{"formula": "O interstitial near the amorphous SiO2/amorphous InGaZnO4 interface", "case": "3.2 Å into the amorphous InGaZnO4 from interface 2, bonded to 2 In + 1 O at charge +1, bonded to 3 In + 1 Zn at charge -2", "xc": "r2SCAN", "remark": "one site in one model; the glass itself may hold the carrier; includes a wider rearrangement of the stack; the same calculation in HSE06 missed its lab check", "ε(+1/0) − E_VBM, a-InGaZnO4 [eV]": 0.56, "ε(0/-2) − E_VBM, a-InGaZnO4 [eV]": 1.34}
{"formula": "defect complex of an oxygen vacancy and an added nitrogen atom near the a-Al2O3/a-InGaZnO4 heterointerface", "case": "a-Al2O3 side of interface 1, d = 2.0 Å", "xc": "HISS", "remark": "one site in one model; includes a wider rearrangement of the stack; the same calculation in HSE06 missed its lab check", "ε(+3/+2) − E_VBM, a-InGaZnO4 [eV]": 2.02, "ε(+2/-1) − E_VBM, a-InGaZnO4 [eV]": 2.33}